DFT results

YLuNi2Sb2 [P-4m2], 2 + 2 superlattice; PET-OMat-S (machine-learned potential); V/N: 20.9 Å³/atom